First-principles data

Compound & Symmetry & Case & Method & Remark & Result \\
\hline
strontium aluminum oxide SrAl$_4$O$_7$ & C2/c & neutral Al-site vacancy (V$_{Al}$) (site 2 of 2), 24-atom host supercell, chemical potentials taken from the elemental phases & r2SCAN & doubtful: it includes the strain energy of another functional's geometry & defect formation enthalpy ΔH$_f$ 13.47 eV \\
Te$_2$Se & C2 & substitutional Br on the Se site (Br$_{Se}$), 1 of 8 replaced & MS2 & doubtful: it includes the strain energy of another functional's geometry & substitution energy 0.34 eV \\